Simulation summary

| formula | space group | system | method | result |
|---|---|---|---|---|
| MgNi$_6$Ga | P4/mmm, No. 123 | - | r²SCAN | density of states N(E) averaged over approximately E$_F$ ± 0.2 eV 0.573 states/eV per atom; spin polarization P close to the Fermi level -62.83 %; largest atomic spin magnetic moment 0.522 μB |
| TaS$_2$ | R$\bar{3}$m, No. 166 | - | rev-vdW-DF2 | density of states N(E) averaged over approximately E$_F$ ± 0.2 eV 0.504 states/eV per atom; average band velocity magnitude at E$_F$ 5.190 10⁵ m/s |
| 2H-WSSe | P63mc | - | r²SCAN | density of states N(E) averaged over approximately E$_F$ ± 0.2 eV 0.388 states/eV per atom |
| Sc$_4$RuCo | I422, No. 97 | at p = 2 GPa | r2SCAN+SOC | density of states N(E) averaged over approximately E$_F$ ± 0.2 eV 0.917 states/eV per atom |
| W$_6$PtRh | P4/mmm, No. 123 | +1% uniaxial strain parallel to [001] | MS0 | density of states N(E) averaged over approximately E$_F$ ± 0.2 eV 0.845 states/eV per atom |
| BaInTe2F | P4/mmm | - | r2SCAN+rVV10 | density of states N(E) averaged over approximately E$_F$ ± 0.2 eV 0.300 states/eV per atom |
| ZrWS$_3$Se | Pm, No. 6 | +3% uniaxial strain parallel to [001] | rev-vdW-DF2 | density of states N(E) averaged over approximately E$_F$ ± 0.2 eV 0.578 states/eV per atom; energy relative to the unstrained structure 7.488 meV atom⁻¹; axial stress under uniaxial loading (tensile positive) 3.936 GPa |
| Ca$_2$PtCuAl$_4$ | Amm2, No. 38 | - | HSE | density of states N(E) averaged over approximately E$_F$ ± 0.2 eV 0.342 states/eV per atom |
| Ti3CoPd2Ge3 | Amm2 | -0.5% biaxial strain in the (001) plane | r2SCAN+rVV10 | density of states N(E) averaged over approximately E$_F$ ± 0.2 eV 0.758 states/eV per atom |
| Au$_4$Cu$_3$In | I4/mmm, No. 139 | +2.4% uniaxial strain parallel to [100] | HSE | density of states N(E) averaged over approximately E$_F$ ± 0.2 eV 0.233 states/eV per atom |
| Zr$_5$Al$_2$C$_3$ | R$\bar{3}$m, No. 166 | constrained to the Ti$_5$Al$_2$C$_3$ lattice | vdW-DF-C09 | density of states N(E) averaged over approximately E$_F$ ± 0.2 eV 0.563 states/eV per atom |
| Ba$_2$ScBiN$_6$ | P4/mmm, No. 123 | +2.4% strain along [110], no Poisson relaxation | r2SCAN+SOC | density of states N(E) averaged over approximately E$_F$ ± 0.2 eV 1.089 states/eV per atom; energy relative to the unstrained structure 3.986 meV atom⁻¹; axial stress under uniaxial loading (tensile positive) 3.305 GPa |